Computed values

According to optB88-vdW, monoclinic HfO2 [P21/c] has an electron effective mass of 1.31 m₀.
At the PBE level, TaSbO5 [Pm] (+1.6% biaxial strain in the (100) plane, other dimensions held) shows an electron effective mass of 0.46 m₀.
According to optB86b-vdW, SiGe5N8 [Pm] has an electron effective mass of 0.27 m₀.
According to LDA, Li2MgSi2O6 [R-3] has an electron effective mass of 0.44 m₀.
According to PBE, ordered W0.25Mo0.75S0.75Se1.25 [P3m1, no. 156] (strained +4.5% in shear between [0001] and [1-100]) (remark: doubtful: the gap is so narrow that the bands may be inverted) has an electron effective mass of 0.62 m₀.
At the r2SCAN level, K2TaNbO6 [Fm-3m] shows an electron effective mass of 0.42 m₀.
At the PBE+D3(BJ) level, aluminum antimonate (AlSbO4) [P3221, no. 154] shows an electron effective mass of 0.48 m₀.
At the PBE level, HfTi2SiO8 [C2/m] (-1% biaxial strain in the (001) plane) shows an electron effective mass of 1.12 m₀.
According to r2SCAN, ordered Na0.5Li0.5NbO3 [R3, no. 146] (+2% (0001) biaxial strain, out-of-plane dimension fixed) has an electron effective mass of 1.12 m₀.
According to r2SCAN, YSc2InN4 [I4/mmm, no. 139] has an electron effective mass of 0.36 m₀.
According to optB88-vdW, Hf2GeO6 [P-3m1] (remark: doubtful) has an electron effective mass of 0.88 m₀.
At the PBE+D3(BJ) level, ordered AlSe0.625S0.375 [Pm, no. 6] (remark: doubtful) shows an electron effective mass of 0.49 m₀.
According to r2SCAN+D3(BJ), orthorhombic silicon diselenide (+3% (100) biaxial strain, out-of-plane dimension fixed) has an electron effective mass of 0.75 m₀.
At the PBE+D4 level, ordered Ga0.5Al0.5As0.5Sb0.5 [P3m1, no. 156] (+1% biaxial strain parallel to (0001)) (remark: doubtful: the gap is so narrow that the bands may be inverted) shows an electron effective mass of 0.13 m₀.
At the mBJ level, Li2TaSbO6 [R3, no. 146] shows an electron effective mass of 0.68 m₀.
According to PBE, AgCuAl2Se4 [I-4, no. 82] has an electron effective mass of 0.12 m₀.
According to r2SCAN, ordered W0.75Mo0.25S2 [P-6m2, no. 187] (pressure: 3 GPa) has an electron effective mass of 0.50 m₀.
At the PBE level, Al3GaAs4 [P-43m] (+1.5% biaxial strain in the (111) plane) shows an electron effective mass of 0.14 m₀.
According to PBE+D3(BJ), SnPtS4 [P2/m, no. 10] has an electron effective mass of 0.54 m₀.
According to LDA, V2O5 [Pmmn] has an electron effective mass of 1.94 m₀.
According to PBE, YGaO3 [R-3c, no. 167] (same cell size and shape as YAlO3) has an electron effective mass of 0.59 m₀.
According to rev-vdW-DF2, β-tin selenide [Cmcm, no. 63] (remark: doubtful: the gap is so narrow that the bands may be inverted) has an electron effective mass of 0.20 m₀.
According to r2SCAN, alpha-rhombohedral boron (-2.4% biaxial strain parallel to (10-10)) (remark: doubtful) has an electron effective mass of 0.70 m₀. In the lab, unstrained B (β-rhombohedral, R-3m) shows an electron mass of 4.5 m_e.
At the LDA level, ordered InBr0.5I0.5 [Cm, no. 8] (-1% biaxial strain parallel to (001)) shows an electron effective mass of 0.16 m₀.